MS0 run on orthorhombic Sr2AgZn(010) surface in Amm2, 9.1 Å slab finished: electronic density of states near the Fermi level (within about 0.2 eV) = 0.697 states/eV per atom
r²SCAN run on Zn2SiO4 in I-42d, Mo substituting for Zn, 1 in 16 finished: net spin magnetisation per cell = 4 μB
TM run on hexagonal SrHg3 in P6_3/mmc, Ba_Sr defect, x_Ba = 25% finished: electronic density of states near the Fermi level (within about 0.4 eV) = 0.537 states/eV per atom
PBE0-1/3 run on trigonal InAlAsSb in P3m1 finished: theoretical maximum bandgap in the neighbourhood of the Fermi energy = 1.571 eV, theoretical E_LUMO − E_HOMO = 1.571 eV
HISS run on monoclinic Ca2PtGe2 in C2/m finished: electronic density of states near the Fermi level (within about 0.4 eV) = 0.300 states/eV per atom
PBEsol run on Lu2Sc4Al2N in I4/mmm finished: electronic density of states near the Fermi level (within about 0.4 eV) = 0.798 states/eV per atom, Voigt–Reuss–Hill shear modulus = 55.70 GPa, Young's modulus (Voigt–Reuss–Hill average) = 135.6 GPa, frequency of the highest optical mode at Γ in the computed cell = 477.2 cm^-1, mixing enthalpy with respect to Fm-3m Sc6Al2N and Fm-3m Lu6Al2N = 6.342 meV/atom, Poisson's ratio (Voigt–Reuss–Hill average) = 0.217
PET-OMat-S (machine-learned potential) run on triclinic Co2Ni2PdPt5Cu6 in P1 finished: polycrystalline transverse sound velocity = 2.143 km/s, Debye temperature derived from elastic moduli = 303.9 K
r²SCAN run on cubic titanium trialuminide finished: average volume per atom = 15.5 Å3/atom
OFR2 run on Zr2Ir2Cu2AlGa in P-4m2 (remark: doubtful: it includes the strain energy of another functional's geometry) finished: mixing enthalpy with respect to F-43m ZrIrCuAl and F-43m ZrIrCuGa = -1.080 meV/atom
PBEsol run on tetragonal ScPdNi2 in P4/mmm, V_Ni⁰ defect, supercell of 32 atoms (remark: doubtful) finished: net spin magnetisation per cell = 2.406 μB
r²SCAN run on tetragonal CoNiCu3Al5 in P4mm finished: electronic density of states near the Fermi level (within about 0.2 eV) = 0.184 states/eV per atom, spin polarization around the Fermi energy = 12.96 %, largest on-site spin moment = 0.870 μB
LDA run on rhombohedral Ti2Pt3Zn2(0001) surface in R-3m, 6.6 Å slab finished: electron work function = 4.77 eV
r²SCAN+rVV10 run on monoclinic CoCu2Al(010) surface in C2/m, 5.4 Å slab (remark: doubtful) finished: spin polarization around the Fermi energy = -19.04 %
PBEsol run on tetragonal Ta5Mn4Rh(101) surface in P4/mmm, 11.8 Å slab finished: surface energy σ = 3.27 J m⁻²
PET-MAD-S 1.6 (machine-learned potential) run on tetragonal IrAl5 in I4/mcm, H_i⁰ defect, supercell size: 24 atoms, chemical potential limit: Ir-rich finished: formation energy E_f = 0.31 eV
r²SCAN run on Mg3WN3 in Cmcm, (001) surface, 4.4 Å film finished: ⟨dNN⟩ = 2.004 Å, vertical distance between the film's topmost and bottommost nuclei = 2.500 Å, min. internuclear distance = 1.930 Å
MACE-MPA-0 (machine-learned potential) run on monoclinic Cu3AuIn5Sn3 in Cm finished: average volume per atom = 23.1 Å3/atom
TM run on La3Fe5O12 garnet (remark: doubtful) finished: theoretical maximum bandgap in the neighbourhood of the Fermi energy = 0.283 eV
r²SCAN run on SrO2, (100) film, about 10 Å thick, with Se for the outermost O (remark: doubtful: the cell isn't fully relaxed) finished: EA = 3.63 eV
PBEsol run on Ba2SeTe in Pmmn, (100) surface, 11.9 Å film finished: surface energy σ = 0.62 J m⁻²
HISS run on NbW2Ge2Si4 in I4mm, (110) surface, 4.6 Å film finished: electron work function = 4.57 eV
HSE06 run on hexagonal Nb2CuZn3(10-10) surface in P6_3/mmc, 4.3 Å slab finished: electronic density of states near the Fermi level (within about 0.2 eV) = 0.503 states/eV per atom
optPBE-vdW run on monoclinic Ag2ZnIn2S5(010) surface in Cm, 6.0 Å slab finished: IP = 5.17 eV
HSE06 run on rhombohedral potassium hexafluoroosmate(V) in R-3, (11-20) slab, 11.3 Å slab finished: largest on-site spin moment = 1.493 μB
MACE-MPA-0 (machine-learned potential) run on tetragonal Al2GeTe in I-42d finished: average volume per atom = 27.1 Å3/atom
PBEsol run on hexagonal SrPt3Si2(10-10) surface in P6_3/mmc, 10.9 Å slab finished: electron work function = 4.39 eV
r²SCAN+rVV10 run on Co8Al7W in Fd-3m, far pair finished: electronic density of states near the Fermi level (within about 0.4 eV) = 0.444 states/eV per atom, spin polarization around the Fermi energy = 43.99 %, net spin magnetisation per cell = 6.981 μB, largest on-site spin moment = 0.702 μB
SevenNet-0 (machine-learned potential) run on orthorhombic MgHg2Zn2Te5(100) surface in Imm2, 6.7 Å slab finished: surface energy σ = 0.20 J m⁻²
r²SCAN+D3(BJ) run on monteponite (cadmium oxide), Br_O defect, substituted fraction x = 1/16 finished: electronic density of states near the Fermi level (within about 0.4 eV) = 0.038 states/eV per atom
LDA run on cubic MnNi3S4 in P-43m, Cr_Mn defect, substituted fraction x = 1/4 (remark: doubtful: it includes the strain energy of another functional's geometry) finished: substitutional energy = -0.08 eV
vdW-DF3-opt1 run on orthorhombic Nb8Zn2C4AsP in Imm2 (remark: doubtful: it includes the strain energy of another functional's geometry) finished: mixing enthalpy with respect to P-6m2 Nb4ZnC2P and P-6m2 Nb4ZnC2As = 3.825 meV/atom
HSEsol run on orthorhombic nickel metavanadate(010) surface in Amm2, 5.3 Å slab finished: EA = 5.20 eV